| compound | space group | functional | result |
|---|---|---|---|
| rhombohedral BaNiC2O6 | R-3m | r2SCAN+U | ab-plane effective electron mass 2.5 m_e |
| orthorhombic NaSnHPO4F | Pnma | r2SCAN+rVV10 | conduction-band effective mass along b 0.73 m_e; electron effective mass me* along the a direction 0.92 m_e; electron effective mass along c 4.2 m_e |
| trigonal RhNaK2Cl6 | P-3m1 | r2SCAN+rVV10 | ab-plane effective electron mass 1.1 m_e; electron effective mass along c 14 m_e |
| tetragonal PuRbTe4 | P4/nbm | r2SCAN+rVV10 | ab-plane effective electron mass 3.8 m_e |
| tetragonal TaZrScO6 | P42nm | r²SCAN | ab-plane effective electron mass 2.3 m_e; electron effective mass along c 1.2 m_e |
| trigonal NbNpTlO6 | P-31c | r²SCAN | ab-plane effective electron mass 5.5 m_e |
| Li2CoCl4 | P2/m | r2SCAN+U | conduction-band effective mass along b 13 m_e |
| monoclinic CuSO3 | C2/m | r2SCAN+rVV10 | conduction-band effective mass along b 3.8 m_e; effective electron mass m*e (∥ [101]) 5.9 m_e; electron mass 4° off the [10−1] direction 20 m_e |